Task: estimate the r2SCAN meta-GGA result for La6Co2Au [Immm].
Answer: g(EF) 0.83 per eV per atom

Q: What does r2SCAN meta-GGA give for Fe6GaSi [P4/mmm]?
A: The g(EF) is 0.42 per eV per atom.

Task: estimate the r2SCAN meta-GGA result for WFeNi2 [I-4m2].
Answer: g(EF) 0.88 per eV per atom

Task: estimate the r2SCAN meta-GGA result for Mg4Pd5Bi4 [R3m].
Answer: g(EF) 0.34 per eV per atom

Q: What does r2SCAN meta-GGA give for Ag3Zn3Al2 [C2/m]?
A: The g(EF) is 0.23 per eV per atom.

Q: What does r2SCAN meta-GGA give for V4Fe3Ru [P4/mmm]?
A: The g(EF) is 0.90 per eV per atom.

Task: estimate the r2SCAN meta-GGA result for MgPdGa6 [C2/m].
Answer: g(EF) 0.30 per eV per atom

Q: What does r2SCAN meta-GGA give for RuPdAs6 [C2/m]?
A: The g(EF) is 0.026 per eV per atom.

Task: estimate the r2SCAN meta-GGA result for NiCu2Al6 [Immm].
Answer: g(EF) 0.33 per eV per atom

Task: estimate the r2SCAN meta-GGA result for ScHfAu6 [Pmm2].
Answer: g(EF) 0.35 per eV per atom

Q: What does r2SCAN+rVV10 give for Ca2GaBr [P21/m]?
A: The g(EF) is 0.13 per eV per atom.

Task: estimate the r2SCAN meta-GGA result for Ti8O2N3 [C2/m].
Answer: g(EF) 0.57 per eV per atom

Q: What does r2SCAN meta-GGA give for Ru2Zn3Sn2 [Pnma]?
A: The g(EF) is 0.26 per eV per atom.

Task: estimate the r2SCAN meta-GGA result for La2Ni15Au2 [R-3m].
Answer: g(EF) 1.16 per eV per atom

Q: What does r2SCAN meta-GGA give for Ag2Au8Al3 [Cmmm]?
A: The g(EF) is 0.30 per eV per atom.

Q: What does r2SCAN meta-GGA give for RhInSn3 [C2/m]?
A: The g(EF) is 0.33 per eV per atom.

Q: What does r2SCAN meta-GGA give for Mg8Pt [I4/mmm]?
A: The g(EF) is 0.32 per eV per atom.

Q: What does r2SCAN meta-GGA give for Rh2IrSe6 [C2/m]?
A: The g(EF) is 0.20 per eV per atom.

Q: What does r2SCAN meta-GGA give for TbPtGe2 [Immm]?
A: The g(EF) is 0.27 per eV per atom.

Q: What does r2SCAN meta-GGA give for HfNb2Mn [Immm]?
A: The g(EF) is 0.71 per eV per atom.

Task: estimate the r2SCAN meta-GGA result for V6MoMn5 [Immm].
Answer: g(EF) 0.48 per eV per atom

Task: estimate the r2SCAN+U result for Sr2La3Co4FeO15 [R3m].
Answer: g(EF) 0.079 per eV per atom

Task: estimate the r2SCAN meta-GGA result for ScZrAu2Zn2 [P-3m1].
Answer: g(EF) 0.54 per eV per atom

Task: estimate the r2SCAN meta-GGA result for MgNb4Pt5 [P4/mmm].
Answer: g(EF) 0.40 per eV per atom